{"compound": "gaseous Nb(NtBu)H2", "system": "name: (tert-butylimido)dihydridoniobium", "method": "ωB97M-V//ωB97X-D3(BJ)", "proportion of Nb 4d character in the extra electron's orbital in the optimised anion structure [%]": 99, "RMS orbital radius of the additional electron in the relaxed negative ion [Å]": 1.3}
{"compound": "gaseous NbI3", "system": "name: niobium triiodide", "method": "ωB97M-V//ωB97X-D3(BJ)", "proportion of Nb 4d character in the extra electron's orbital in the optimised anion structure [%]": 80, "proportion of I 5p character in the extra electron's orbital in the optimised anion structure [%]": 17, "RMS orbital radius of the additional electron in the relaxed negative ion [Å]": 1.7}
{"compound": "gaseous NbO2Br", "system": "name: bromodioxoniobium", "method": "ωB97M-V//ωB97X-D3(BJ)", "proportion of Nb 4d character in the extra electron's orbital in the optimised anion structure [%]": 56, "proportion of Nb 5s character in the extra electron's orbital in the optimised anion structure [%]": 28, "proportion of O 2p character in the extra electron's orbital in the optimised anion structure [%]": 10, "added-electron orbital character not attributable to occupied free-atom shells (geometry-optimized anion) [%]": 6, "RMS orbital radius of the additional electron in the relaxed negative ion [Å]": 1.6}
{"compound": "gaseous NbI5", "system": "name: niobium pentaiodide", "method": "ωB97M-V//ωB97X-D3(BJ)", "proportion of Nb 4d character in the extra electron's orbital in the optimised anion structure [%]": 68, "proportion of I 5p character in the extra electron's orbital in the optimised anion structure [%]": 28, "RMS orbital radius of the additional electron in the relaxed negative ion [Å]": 1.9}